DFT results

W deformed by −1% (glide) and +1% (normal)
functional: PBE in a virtual crystal
unstable fault energy: 2.08 J/m²
tetragonal shear modulus C′: 166 GPa
Peierls stress: 1.34 GPa